Simulation summary

DFT-PBEsol gives BiNa2LiBr6 (space group R3) (remark: without LO-TO splitting) an ω_max(Γ) of 228 1/cm.
DFT-PBEsol predicts that Al3BN2P2 (space group Cm) (remark: without LO-TO splitting) has an ω_max(Γ) of 769 1/cm.
rev-vdW-DF2 predicts that Zr2S2SeTe (space group P3m1) (remark: without LO-TO splitting) has an ω_max(Γ) of 315 1/cm.
PET-MAD-S 1.6+D3(BJ) (machine-learned potential) gives CH5NO2 (space group Pc) (at p = 1 GPa) (remark: without LO-TO splitting) an ω_max(Γ) of 3264 1/cm.